formula & system & functional & remark & C_Q(⁷¹Ga) [MHz] & quadrupole asymmetry parameter η \\
\hline
a-InGaZnO4 (cooling rate 270 K/ps) & Ga atom (with a share of the trapped electrons; neighbours O at 1.90, 1.95 and 1.97 Å; nearest metal In at 2.76 Å; 1.08 Å from the defect) at an O vacancy (charge 0; the missing O was bonded to 2 In and 1 Ga; nearest metals Ga at 1.1 Å, In at 2.0 Å, In at 3.0 Å, Zn at 3.2 Å and In at 3.6 Å) & LAK on r2SCAN geometries & such values missed their lab check; a learned potential made the glass; includes a lasting rearrangement of the glass & -24.5 & 0.52 \\